First-principles data

## ZnAu$_3$Sr$_2$ (Fmmm)
r2SCAN results
width of the hyperbolic region: 0.00 eV
average interband ε₂ between 800 and 2500 nm: 12

## AlNiFe$_2$ (P4/mmm)
r2SCAN results
magnetic moment at the Fe site: 2.70 μ_B
magnetic moment at the Ni site: 0.34 μ_B
magnetic moment at the Al site: -0.11 μ_B